Calculations on the elementary step SiHOC(CH3)(CHC(CH3)(O))* → SiOC(CH3)(CHC(CH3)(O))* + H* over the Rh(100) slab with r²SCAN+rVV10//rev-vdW-DF2 (remark: not checked against measurements) yield a ΔE of reaction with adsorbates at infinite separation of -0.42 eV.

With HSE06 on r²SCAN geometries, we obtain for a Zn atom (bonded to 3 O; to 4 O without the defect; 2.65 Å from the defect) at an O vacancy (charge +2; the missing O was bonded to 2 In and 2 Zn; nearest metals Zn at 2.2 Å, In at 2.5 Å, Zn at 2.6 Å, In at 2.6 Å and Zn at 3.3 Å) in a-In-Zn-O (cation ratio In:Zn = 1:2) (remark: such values missed their lab check; a learned potential made the glass) a ⁶⁷Zn NMR quadrupolar coupling parameter C_Q of 57.8 MHz.

With RPBE on rescaled r²SCAN geometries, we obtain for a free-standing 1.79 nm thick (100) film of TaC (space group Fm-3m, cubic) (8-layer slab at 300 K, current in the [011] direction) (remark: not checked against measurements) a width-normalised Sharvin conductance G_Sh/W of 23.8 G₀/nm, a Sharvin conductance per unit cross section G_Sh/A of 1.03 ×10¹⁵ S/m², a per-area ballistic conductance ratio (G/A)/(G/A)_bulk of 0.969 and a σ/σ_bulk (same constant τ) of 0.836.

With PBEsol on r²SCAN+rVV10 geometries, we obtain for a Pca2_1 ZrO2 (001) slab in vacuum (6 cation layers) (c as the polar axis, (1×2) cell, adsorbates: 2 OH⁻ (positive face) and 2 H⁺ (negative face), defects per 53 Å² cell: 1 Zn_Zr and 1 V_O, dopant site: outermost cation layer at the positive polar face) (remark: not checked against measurements; the doped film is only metastable) a doping energy with wurtzite ZnO as Zn reservoir and monoclinic ZrO2 as product phase of 0.422 eV per Zn.

With rev-vdW-DF2//r²SCAN+rVV10, we obtain for the reaction O-H* + InMe3 → O-InMe2* + CH4 (first ligand exchange) on α-cristobalite SiO2(101) with 2.4 –OSiMe3 and 2.4 OH per square nanometre (1.63 nm² supercell) (remark: r2SCAN+rVV10 missed its lab check on barriers) a barrier height ΔE‡ referenced to the adsorbed reactant state of 0.65 eV, an energy of the activated complex with the isolated reactants taken as zero of 0.12 eV, a reverse activation energy relative to the adsorbed products of 1.38 eV and an overall activation energy (maximum energy increase from any state to any later state, including desorption) of 0.65 eV.

With optB86b-vdW on r²SCAN geometries, we obtain for Os diffusing by the vacancy mechanism in ZrSi2 (space group Cmcm, orthorhombic) (substitutional on the Zr site, bound to V_Zr, lattice parameters c < a < b) (remark: not checked against measurements; an upper bound; activation energies built on it missed their lab check) a migration barrier within the (010) plane of 3.42 eV and an energy of the highest solute–vacancy exchange transition state above the lowest-energy solute–vacancy pair of 2.12 eV.

Calculations on Ir on Al's site in alpha-Al2O3 (space group R-3c) (charge +2, spin 1, about C1 symmetry, nucleus: Al with 6 O at 1.81 to 2.04 Å, 2.89 Å from the atom with the most spin) with DD-PBE0 on HSE06 geometries yield a ²⁷Al nuclear quadrupole coupling constant (NQCC) of -3.61 MHz and a Voronoi atomic spin population ρ of 0.004 electrons.

Calculations on CH2 adsorbed on Mo(110) precovered with 1.7 PhEt per nm² (1.75 nm² cell, PhEt: ethylbenzene) with RPBE//rev-vdW-DF2 (remark: the same calculation in rev-vdW-DF2 missed its lab check on clean surfaces; the search may have missed a lower arrangement of the layer; the clean surface's cell may differ in width) yield a shift in adsorption energy vs. the clean surface (positive if weaker) of 0.10 eV.

Calculations on the ligand transfer F* + SnCl4 → Cl* + SnFCl3, which hands Cl to a top Hf atom (originally bonded to 6 F) on HfF4(100) (1.52 nm² cell) with r²SCAN+rVV10 yield a Cl-Hf separation at the saddle point (bond formed in the reaction) of 2.40 Å, a Sn-F separation at the saddle point (bond formed in the reaction) of 2.05 Å, a Sn-Cl separation at the saddle point (bond broken in the reaction) of 3.17 Å, a F-Hf separation at the saddle point (bond broken in the reaction) of 2.12 Å and a lower bound on the magnitude of the transition-state imaginary frequency of 36 cm^-1.

With DFT (PBEsol), we obtain for a single Ir adatom at a B step (with a triangular microfacet) of Pt(111) (remark: functionals disagree on its spin) a relative energy of the lower-edge step site (terrace = 0) of -1.258 eV.

Calculations on RuCl2(CO)3 on Ru(0001) with 10.1 preadsorbed O atoms per nm² (surface cell area 1.59 nm²) with optB88-vdW//rev-vdW-DF2 (remark: the same calculation in rev-vdW-DF2 missed its lab check on clean surfaces; an adsorbed state may be short-lived; it may split as it lands; the clean surface's cell may differ in width; it binds differently on the clean surface) yield a shift in adsorption energy vs. the clean surface (positive if weaker) of 2.07 eV.

With r2SCAN meta-GGA, we obtain for substitutional Ta on the Ni sublattice at the Σ9 (221)/[1-10] STGB in CsCl-type NiAl (0.74 nm² per solute atom) (remark: not checked against measurements; may depend strongly on the coverage; the cut leaves faces that lie above the crystal's plain ones) a solute-induced change in the work of separation per solute atom in the Rice-Wang model, lowest-energy site on either fracture surface (negative = embrittling) of -0.80 eV, a change in work of separation per unit area (solute at its most stable site on either fracture surface) of -0.17 J/m2 and a ΔE_seg,surf vs substitutional site in bulk NiAl, most stable site on either fracture surface, negative if bound of -2.24 eV.

Calculations on the recoil ejection of HfCl from the surface of initially bare monoclinic HfO2(-111), then modified (O replaced by 2 Cl: 0.8 per nm²) (kick along the outward normal to the group HfCl as a whole with ligands that it shared with its neighbours, which has 6 Hf-O and 1 Cl-Hf bonds to the surface and whose Hf lies 2.45 Å below the highest atom, 1.31 nm² cell at 0 K, one trajectory after a recoil of 19.76 eV, the departing fragment being the kicked atoms with any ligands that hung on them, less any that have broken away) with r²SCAN molecular dynamics yield a rise of the leaving fragment at t = 288.62 fs of 6.53 Å.

With rev-vdW-DF2, we obtain for an ordered monolayer of the alkyne C6H10 (R-C≡CH → RCC* + ½ H2, R = butyl) on unmodified tantalum (110) (coverage 3.72 molecules nm⁻², 2 per surface cell) (remark: this kind of calculation missed its lab check; such tilts were far too large) an average inclination of the tails to the substrate normal of 48 degrees.

Calculations on S on Ge's site in zinc-blende GeSi (space group F-43m) (ordered model, neutral) with PBEsol (partly with r²SCAN force constants) + T-matrix and Boltzmann transport (remark: the same calculation in r2SCAN missed its lab check; rough, as its electronic state depends on the k-points; the real, disordered material conducts heat much less well; the force constants are rough) yield a lattice thermal conductivity (LTC) with 1 × 10^17 defects/cm^3 at T = 300 K of 106 W/m-K, a 300 K lattice thermal conductivity at a defect density of 1E18 cm-3 of 92.2 W/m-K, a phonon thermal conductivity at 300 K and a defect density of 1 × 10¹⁹ cm⁻³ of 61.6 W/m-K and a κ_ph (T = 300 K, N_def = 1 × 10²⁰ cm⁻³) of 26.9 W/m-K.

Calculations on an O atom (in C5H7O2; bonded to C, and to C of the surface) of reacted acetylacetone (enol) (split into C5H7O2 (on C) and H (on C)) on bare (100) face of diamond, reconstructed 2×1 with symmetric dimers (surface concentration Γ = 0.99 nm⁻²) with PBEsol ΔSCF on r²SCAN+rVV10 geometries (remark: not checked against measurements; other products may be lower) yield a ΔBE(O 1s) relative to gas-phase acacH (O bonded to C) of 0.68 eV.

With r²SCAN+rVV10, we obtain for (0001)-oriented wurtzite Al0.67Sc0.33N between short-circuited titanium-terminated TiN(111) electrodes (8 cation planes thick, ordered alloy with zigzag chains of the rarer cation, rock-salt TiN strained to fit the film, abrupt single-domain model, with 1/3 N removed and 1/3 O added for each outermost cation at its top interface, polarized away from the top interface, planes counted from the interface that the polarization points away from) (remark: not checked against measurements; the electrode is strained by up to 5.6%) a g(E_F) for cation layer 1 of 0.065 per eV per cation, a g(E_F) for cation layer 2 of 0.0037 per eV per cation, a g(E_F) for cation layer 3 of 0.00046 per eV per cation, a g(E_F) for cation layer 4 of 7.7e-05 per eV per cation, a g(E_F) for cation layer 5 of 0.00018 per eV per cation and a g(E_F) for cation layer 6 of 0.00090 per eV per cation.

With r2SCAN meta-GGA, we obtain for a substitutional fluorine impurity (F_O) in amorphous In-Ga-Zn-O of composition In:Ga:Zn = 2:1:2 (O site with Zn–O = 2.01 Å and In–O = 2.08, 2.19, 2.24 Å before defect formation) (remark: a learned potential made the glass; not checked against measurements; one site in one model) a Fermi level, counted upwards from the conduction band minimum, at which the ion takes two electrons and parts into a neutral O vacancy and a distant ion (charge +1) of 0.77 eV.

Calculations on a C atom (in C6H17HfN2O; bonded to 2 H, N and C; one of 2 alike) of the adsorbed product of the step O-Hf(NEtMe)3* + H2O → O-Hf(NEtMe)2(OH)* + HNEtMe (earlier: Hf(NEtMe)4 binds at O-H and loses NEtMe as HNEtMe) on amorphous Ta2O5 surface at a coverage of 4.7 OH per nm² (surface concentration Γ = 0.79 nm⁻²) with PBEsol ΔSCF on r²SCAN+rVV10 geometries (remark: not checked against measurements; one small patch, and a learned potential made the glass; the surface is metastable, as it has a lower form; the product may have lower forms) yield an E_B(C 1s) − E_B(C 1s of C bonded to 2 H, N and C in gas-phase Hf(NEtMe)4) of -0.84 eV.

With r2SCAN meta-GGA, we obtain for an O atom (bonded to 1 In and 3 Zn; 3.58 Å from the defect) at interstitial H (charge +1; as a hydroxyl; nearest metals Zn at 2.2 Å, Zn at 2.3 Å, Zn at 2.4 Å, Zn at 2.5 Å and Zn at 2.6 Å) in a-In-Zn-O (cation ratio In:Zn = 1:5) (remark: such values missed their lab check; a learned potential made the glass) a ¹⁷O quadrupole coupling C_Q (eQV_zz/h) of -2.90 MHz and a η_Q of 0.37.

Calculations on interstitial O in amorphous In-Ga-Zn oxide (In:Ga:Zn = 1:3:2) (at a site where it rests at charge 0 as a peroxide ion, with O bonded to Ga at 1.94 Å, Ga at 2.12 Å, and O bonded to Zn at 2.02 Å, Ga at 2.16 Å, Zn at 2.19 Å, Fermi level at the conduction band minimum, against ½O2) with HISS (remark: a learned potential made the glass; not checked against measurements, and a related check on crystals missed; a single hole may be bound too weakly; one site in one model; a lower form of another sort isn't counted) yield an E_f (q = -1) of -0.70 eV.

With r²SCAN on HSE06 geometries, we obtain for Mn on Ga's site next to Zn on Ga's site in wurtzite GaN (space group P63mc) (charge -1, spin 2, about Cs symmetry, nucleus: Zn with 4 N at 2.02 to 2.09 Å, part of the defect, 3.11 Å from the atom with the most spin) a ⁶⁷Zn quadrupolar coupling constant C_Q of 10.0 MHz and a Voronoi atomic spin population ρ of 0.000 electrons.

Calculations on an O atom (neighbours In at 2.08 Å (which has 5 O), In at 2.16 Å (5 O), In at 2.34 Å (6 O); 2.19 Å from the defect) at an O vacancy holding two H (charge 0; as two H on metals; the missing O was bonded to 2 In, 1 Ga and 1 Zn; nearest metals Zn at 1.7 Å, Ga at 2.0 Å, In at 2.8 Å, In at 2.8 Å and In at 3.2 Å) in amorphous InGaZnO_x (In/Ga/Zn molar ratio 3/2/1) with LAK on r²SCAN geometries (remark: such values missed their lab check; a learned potential made the glass; includes a lasting rearrangement of the glass) yield a ¹⁷O quadrupole coupling C_Q (eQV_zz/h) of 4.27 MHz and a η_Q of 0.89.

With PBEsol on HSE06 geometries, we obtain for C on the B site neighboring C on the B site in zinc-blende BN (charge -1, spin 1/2, about C1 symmetry, nucleus: B with 4 N at 1.47 to 1.58 Å, 2.86 Å from the atom with the most spin) (remark: this charge is never the stable one) an isotropic ¹¹B hyperfine coupling constant of -6.26 MHz, an A_dip(¹¹B) (A∥ = A_iso + 2A_dip) of 1.46 MHz, a boron-11 quadrupole coupling constant (QCC) of -0.80 MHz and a Voronoi atomic spin population ρ of 0.010 electrons.

Calculations on the recoil ejection of H from the surface of β-Si3N4(0001) with 6.0 OH and 6.0 NH per nm² (kick along the outward normal to the H atom, which has 1 H-N bond to the surface and lies 0.69 Å below the highest atom, 1.50 nm² cell at 0 K) with r²SCAN molecular dynamics (remark: not checked against measurements) yield an estimated outward kinetic energy E_k retained by the hydrogen atom after ejection by a recoil of 5.403 eV of 0.21 eV and an estimated outward kinetic energy E_k retained by the hydrogen atom after ejection by a recoil of 7.103 eV of 2.00 eV.

Calculations on C on Si's site with added H near the interface of pseudomorphic Si0.75Ge0.25 on Si(001) (3.4 Å from interface 1 on the Si side) with HISS (remark: one site in one model; not checked against measurements) yield an energy of reaction for passivation, with the atomic chemical potential fixed by H2 molecules and E_F at the centre of the Si0.75Ge0.25 band gap (negative if energy is released) of 0.51 eV.

With transition-state theory on RPBE//r²SCAN+rVV10, we obtain for the reaction SiH2Cl* + H* → SiH2* + HCl(g) (elimination from an adsorbed fragment; the group's Cl leaves with the other site's H, and its Si atom bonds to that site) at the two atoms of one dimer (Si-SiH2Cl and Si-H) on otherwise H-terminated 3C-SiC(001)-(2×1) surface (1.52 nm² surface cell) (remark: not checked against measurements; a higher saddle may lie on the way; other bonds change too) a log10 of the rate constant in s⁻¹ at 1100 °C of 4.7, a log10 of the rate constant in s⁻¹ at 1350 °C of 6.2 and a log10 of the rate constant in s⁻¹ at 1600 °C of 7.2.

With PBEsol ΔSCF on r²SCAN+rVV10 geometries, we obtain for a Cl atom (in Cl2P; bonded to P, and to Zr of the surface; one of 2 alike) of reacted PCl3 (split into Cl2P (on O and Zr) and Cl (on Zr)) on clean m-ZrO2(-111) (surface concentration Γ = 0.75 nm⁻²) (remark: not checked against measurements; other products may be lower) a Cl 2p3/2 binding energy minus that of Cl bonded to P in gaseous PCl3 of -1.71 eV.

Calculations on Sc on the Hf site in zircon-type HfSiO4 (spin magnetic moments of 2 and 1 μB in charge states +1 and 0, respectively) with DD-r²SCAN (remark: the same atoms are lower as another defect; a real capture probably passes through an excited state; from an extrapolated curve; such barriers missed their lab check, and real ones can be far lower) yield a classical hole trapping barrier from configuration-coordinate potential energy curves, defect charge 0 before capture of 0.03 eV and a Marcus barrier for hole capture in charge state 0 of 0.04 eV.

With r²SCAN+rVV10, we obtain for silicon substituted on the hafnium site at the 180° domain wall on (010) in ferroelectric Pca2_1 Hf0.5Zr0.5O2 (tetragonal-preserving, in-register wall, planar cation ordering alternating along c, -1% biaxial strain normal to the polar direction, q=0, defect at (0, 0, 0) in non-polar parent coordinates, wall area per defect 53 Å²) a min. Si bond length (most stable DW site) of 1.67 Å, a Bader charge on Si at the lowest-energy domain-wall site of 3.30 e, a d_min(Si) in the preferred domain of 1.68 Å and a Bader charge on Si in the energetically favored domain of 3.28 e.

With HISS, we obtain for As at a substitutional site neighboring N in an interstitial position in Si (spin magnetic moments of 0 and 1 μB in charge states +2 and +1, respectively) (remark: one charge is never the lowest (negative U); the pair isn't bound at some charges; such barriers missed their lab check, and real ones can be far lower) a classical hole trapping barrier from configuration-coordinate potential energy curves, defect charge +1 before capture of 0.08 eV and a Marcus barrier for hole capture in charge state +1 of 0.11 eV.

With HSE06 hybrid DFT, we obtain for an oxygen divacancy in zircon-type ZrSiO4 (charge +1, spin 1/2, about C2v symmetry, nucleus: O with 1 Si at 1.65 Å and 2 Zr at 2.15 to 2.29 Å, 1.65 Å from the atom with the most spin, mean of 2 alike) a smallest-magnitude principal value of the ¹⁷O hyperfine tensor of 2.33 MHz, a ¹⁷O A-tensor eigenvalue of intermediate magnitude of 2.90 MHz, a largest-magnitude principal value of the ¹⁷O hyperfine tensor of -11.2 MHz and an A_iso^core(¹⁷O) of 3.50 MHz.